DFT results

DD-PBE0 on HSE06 geometries gives Cd replacing Ga next to Cd replacing Ga in wurtzite gallium nitride (charge -1, spin 1/2, about Cs symmetry, nucleus: N with 3 Ga at 1.90 to 1.92 Å and 1 Cd at 2.17 Å, 3.32 Å from the atom with the most spin) (remark: the sign means little, as η is near 1) a quadrupolar coupling constant C<sub>Q</sub> for nitrogen-14 of 0.33 MHz.

r²SCAN on HSE06 geometries gives Mg replacing Al next to Be replacing Al in wurtzite aluminum nitride (charge -1, spin 1/2, about Cs symmetry, nucleus: N with 3 Al at 1.84 to 1.87 Å and 1 Mg at 2.01 Å, 3.38 Å from the atom with the most spin, mean of 2 alike) (remark: the sign means little, as η is near 1) a quadrupolar coupling constant C<sub>Q</sub> for nitrogen-14 of -0.48 MHz.

r²SCAN on HSE06 geometries predicts that a B-site vacancy next to S replacing N in cubic boron nitride (charge -1, spin 1/2, about C3v symmetry, nucleus: N with 4 B at 1.55 to 1.60 Å, 4.81 Å from the atom with the most spin, mean of 3 alike) has a quadrupolar coupling constant C<sub>Q</sub> for nitrogen-14 of -0.24 MHz and a spin density integrated over the atom's Voronoi cell of 0.014 electrons.